DFT results

Li₂PtSb (F4̄3m, cubic)
functional: GGA-PBEsol
second-order elastic constant C44: 64.05 GPa
Voigt-Reuss-Hill Poisson ratio ν_VRH: 0.336

LuZnPO (R3̄m, rhombohedral)
functional: MACE-MPA-0 (machine-learned potential)
second-order elastic constant C44: 44.87 GPa
Voigt-Reuss-Hill Poisson ratio ν_VRH: 0.291
polycrystalline longitudinal sound velocity: 4.931 km s⁻¹
isotropic aggregate V_S: 2.676 km s⁻¹
Debye temperature from elastic wave velocities: 352.7 K

CuPbBi (F-43m)
functional: HSE
second-order elastic constant C44: 9.98 GPa
Voigt-Reuss-Hill Poisson ratio ν_VRH: 0.358
polycrystalline longitudinal sound velocity: 2.799 km s⁻¹
isotropic aggregate V_S: 1.316 km s⁻¹
Debye temperature from elastic wave velocities: 148.9 K

TaNbMoRh (P4mm)
functional: PET-OMat-S (machine-learned potential)
second-order elastic constant C44: 65.77 GPa
Voigt-Reuss-Hill Poisson ratio ν_VRH: 0.352
polycrystalline longitudinal sound velocity: 5.099 km s⁻¹
isotropic aggregate V_S: 2.438 km s⁻¹
Debye temperature from elastic wave velocities: 320.1 K

ZnYPd₂ (P4/mmm, tetragonal)
functional: PET-OMat-S (machine-learned potential)
second-order elastic constant C44: 32.09 GPa
Voigt-Reuss-Hill Poisson ratio ν_VRH: 0.361
polycrystalline longitudinal sound velocity: 4.118 km s⁻¹
isotropic aggregate V_S: 1.922 km s⁻¹
Debye temperature from elastic wave velocities: 245.3 K

Cd₄Pt₂InAl (P6̄m2, hexagonal)
functional: PET-OMAD-S (machine-learned potential)
second-order elastic constant C44: 32.91 GPa
Voigt-Reuss-Hill Poisson ratio ν_VRH: 0.344
polycrystalline longitudinal sound velocity: 3.872 km s⁻¹
isotropic aggregate V_S: 1.886 km s⁻¹
Debye temperature from elastic wave velocities: 236.4 K

AlAgCu₂ (P4mm, tetragonal)
functional: MACE-MPA-0 (machine-learned potential)
second-order elastic constant C44: 66.34 GPa
Voigt-Reuss-Hill Poisson ratio ν_VRH: 0.396

ZnLaSn (I4/mmm)
functional: GGA-PBEsol
second-order elastic constant C44: 20.70 GPa
unscreened plasma energy averaged over polarisation directions: 2.982 eV
Drude ħω_p (ab-plane component): 3.247 eV
c-axis Drude plasma frequency: 2.363 eV
product of resistivity and electron mean free path, averaged over directions: 23.36 10⁻¹⁶ Ω m²
in-plane ρλ product: 21.64 10⁻¹⁶ Ω m²

TiTaGe (I4/mmm, tetragonal)
functional: PET-OMat-S (machine-learned potential)
second-order elastic constant C44: 29.59 GPa
Voigt-Reuss-Hill Poisson ratio ν_VRH: 0.388

Ga5N2P3 (R3m)
functional: GGA-PBEsol
second-order elastic constant C44: 51.81 GPa
Voigt-Reuss-Hill Poisson ratio ν_VRH: 0.273
estimated Vickers hardness (empirical correlation): 8.390 GPa
polycrystalline longitudinal sound velocity: 6.123 km s⁻¹
isotropic aggregate V_S: 3.423 km s⁻¹
Debye temperature from elastic wave velocities: 446.1 K

V₃Cr (P4/mmm, tetragonal)
functional: HSE
second-order elastic constant C44: -203.6 GPa

Sn₄S₆SeTe (R3m, rhombohedral)
functional: PET-OMat-S (machine-learned potential)
second-order elastic constant C44: 20.41 GPa
Voigt-Reuss-Hill Poisson ratio ν_VRH: 0.233
polycrystalline longitudinal sound velocity: 3.769 km s⁻¹
isotropic aggregate V_S: 2.224 km s⁻¹
Debye temperature from elastic wave velocities: 247.7 K

BaRhGa3 (I4mm)
functional: MACE-MPA-0 (machine-learned potential)
second-order elastic constant C44: 29.01 GPa
Voigt-Reuss-Hill Poisson ratio ν_VRH: 0.295
polycrystalline longitudinal sound velocity: 3.360 km s⁻¹
isotropic aggregate V_S: 1.811 km s⁻¹
Debye temperature from elastic wave velocities: 213.9 K

Ta3VMo2 (P4/mmm)
functional: MACE-MPA-0 (machine-learned potential)
second-order elastic constant C44: 40.84 GPa
Voigt-Reuss-Hill Poisson ratio ν_VRH: 0.374
polycrystalline longitudinal sound velocity: 4.954 km s⁻¹
isotropic aggregate V_S: 2.223 km s⁻¹
Debye temperature from elastic wave velocities: 292.8 K

Mg₃ScAg₄ (P4/mmm, tetragonal)
functional: MACE-MPA-0 (machine-learned potential)
second-order elastic constant C44: 40.17 GPa
Voigt-Reuss-Hill Poisson ratio ν_VRH: 0.310
polycrystalline longitudinal sound velocity: 3.961 km s⁻¹
isotropic aggregate V_S: 2.078 km s⁻¹
Debye temperature from elastic wave velocities: 258.7 K

AlNbO₄ (I4̄m2, tetragonal)
functional: PET-OMat-S+D3(BJ) (machine-learned potential)
second-order elastic constant C44: 43.30 GPa
Voigt-Reuss-Hill Poisson ratio ν_VRH: 0.341
polycrystalline longitudinal sound velocity: 7.665 km s⁻¹
isotropic aggregate V_S: 3.763 km s⁻¹
Debye temperature from elastic wave velocities: 554.1 K

Ga₅AlP₂As₄ (R3, rhombohedral)
functional: GFN1-xTB (tight binding)
second-order elastic constant C44: 23.86 GPa
Voigt-Reuss-Hill Poisson ratio ν_VRH: 0.265
estimated Vickers hardness (empirical correlation): 4.730 GPa
polycrystalline longitudinal sound velocity: 4.705 km s⁻¹
isotropic aggregate V_S: 2.662 km s⁻¹
Debye temperature from elastic wave velocities: 309.6 K

In₃Ga₂P₂As₃ (R3m, rhombohedral)
functional: MACE-MPA-0 (machine-learned potential)
second-order elastic constant C44: 22.50 GPa
Voigt-Reuss-Hill Poisson ratio ν_VRH: 0.310
estimated Vickers hardness (empirical correlation): 3.865 GPa
polycrystalline longitudinal sound velocity: 4.363 km s⁻¹
isotropic aggregate V_S: 2.288 km s⁻¹
Debye temperature from elastic wave velocities: 256.6 K

In₄GaP₂As₃ (R3m, rhombohedral)
functional: GGA-PBEsol
second-order elastic constant C44: 27.24 GPa
Voigt-Reuss-Hill Poisson ratio ν_VRH: 0.286
estimated Vickers hardness (empirical correlation): 4.643 GPa
polycrystalline longitudinal sound velocity: 4.435 km s⁻¹
isotropic aggregate V_S: 2.428 km s⁻¹
Debye temperature from elastic wave velocities: 272.2 K

Ti₂TaRe₃ (P3m1, trigonal)
functional: MACE-MPA-0 (machine-learned potential)
second-order elastic constant C44: 95.55 GPa
Voigt-Reuss-Hill Poisson ratio ν_VRH: 0.349
polycrystalline longitudinal sound velocity: 5.121 km s⁻¹
isotropic aggregate V_S: 2.469 km s⁻¹
Debye temperature from elastic wave velocities: 330.3 K

Y₂CoPtC (P4/mmm, tetragonal)
functional: PET-OMat-S (machine-learned potential)
second-order elastic constant C44: 30.01 GPa
Voigt-Reuss-Hill Poisson ratio ν_VRH: 0.308
polycrystalline longitudinal sound velocity: 4.784 km s⁻¹
isotropic aggregate V_S: 2.517 km s⁻¹
Debye temperature from elastic wave velocities: 321.5 K

Mg₂Y₃Li (P4/mmm, tetragonal)
functional: MACE-MPA-0 (machine-learned potential)
second-order elastic constant C44: 32.67 GPa
Voigt-Reuss-Hill Poisson ratio ν_VRH: 0.231
polycrystalline longitudinal sound velocity: 4.584 km s⁻¹
isotropic aggregate V_S: 2.710 km s⁻¹
Debye temperature from elastic wave velocities: 297.9 K

Co₃Zn (P4/mmm, tetragonal)
functional: MACE-MPA-0 (machine-learned potential)
second-order elastic constant C44: 122.5 GPa
Voigt-Reuss-Hill Poisson ratio ν_VRH: 0.288
polycrystalline longitudinal sound velocity: 5.722 km s⁻¹
isotropic aggregate V_S: 3.124 km s⁻¹
Debye temperature from elastic wave velocities: 457.4 K

Ca2AuAl7 (P-4m2)
functional: MACE-MPA-0 (machine-learned potential)
second-order elastic constant C44: 26.79 GPa
Voigt-Reuss-Hill Poisson ratio ν_VRH: 0.303
polycrystalline longitudinal sound velocity: 5.105 km s⁻¹
isotropic aggregate V_S: 2.715 km s⁻¹
Debye temperature from elastic wave velocities: 329.9 K

TiMoRu₃Co₃ (P4̄m2, tetragonal)
functional: SevenNet-0 (machine-learned potential)
second-order elastic constant C44: 56.10 GPa
Voigt-Reuss-Hill Poisson ratio ν_VRH: 0.426
polycrystalline longitudinal sound velocity: 5.200 km s⁻¹
isotropic aggregate V_S: 1.864 km s⁻¹
Debye temperature from elastic wave velocities: 268.0 K

Cd₆S₅Se (P3̄m1, trigonal)
functional: MACE-MPA-0 (machine-learned potential)
second-order elastic constant C44: 30.66 GPa
Voigt-Reuss-Hill Poisson ratio ν_VRH: 0.311
polycrystalline longitudinal sound velocity: 4.264 km s⁻¹
isotropic aggregate V_S: 2.234 km s⁻¹
Debye temperature from elastic wave velocities: 268.3 K

LaAgGa₂ (R3̄m, rhombohedral)
functional: PET-OMAD-S (machine-learned potential)
second-order elastic constant C44: 35.67 GPa
Voigt-Reuss-Hill Poisson ratio ν_VRH: 0.320
polycrystalline longitudinal sound velocity: 3.704 km s⁻¹
isotropic aggregate V_S: 1.905 km s⁻¹
Debye temperature from elastic wave velocities: 228.5 K

Ga4C3 (R-3m)
functional: MACE-MPA-0 (machine-learned potential)
second-order elastic constant C44: 56.71 GPa
Voigt-Reuss-Hill Poisson ratio ν_VRH: 0.313
polycrystalline longitudinal sound velocity: 6.149 km s⁻¹
isotropic aggregate V_S: 3.210 km s⁻¹
Debye temperature from elastic wave velocities: 461.6 K

TiCuSiP (P4/nmm, tetragonal)
functional: PET-OMAD-S (machine-learned potential)
second-order elastic constant C44: 84.20 GPa
Voigt-Reuss-Hill Poisson ratio ν_VRH: 0.251
polycrystalline longitudinal sound velocity: 6.816 km s⁻¹
isotropic aggregate V_S: 3.932 km s⁻¹
Debye temperature from elastic wave velocities: 548.9 K

Y2VCu3 (R-3m)
functional: PET-OMat-S (machine-learned potential)
second-order elastic constant C44: 20.38 GPa
Voigt-Reuss-Hill Poisson ratio ν_VRH: 0.363
polycrystalline longitudinal sound velocity: 4.053 km s⁻¹
isotropic aggregate V_S: 1.879 km s⁻¹
Debye temperature from elastic wave velocities: 241.4 K

TaIrSi (F4̄3m, cubic)
functional: HSE
second-order elastic constant C44: 124.4 GPa
Voigt-Reuss-Hill Poisson ratio ν_VRH: 0.313
polycrystalline longitudinal sound velocity: 5.360 km s⁻¹
isotropic aggregate V_S: 2.799 km s⁻¹
Debye temperature from elastic wave velocities: 361.7 K

Mg4IrCu (I422)
functional: PET-OMat-S (machine-learned potential)
second-order elastic constant C44: 33.90 GPa
Voigt-Reuss-Hill Poisson ratio ν_VRH: 0.296
polycrystalline longitudinal sound velocity: 4.486 km s⁻¹
isotropic aggregate V_S: 2.414 km s⁻¹
Debye temperature from elastic wave velocities: 304.4 K